At the HSE06 on r²SCAN+rVV10 geometries level, the Ruddlesden-Popper phase Ca4Sn3O10 (under stress-free conditions) (remark: not checked against measurements; the Ruddlesden-Popper cell can't hold tilts that may lower it) shows an energy relative to 3 perovskite CaSnO3 + 1 rock-salt CaO of 101.8 meV per formula unit.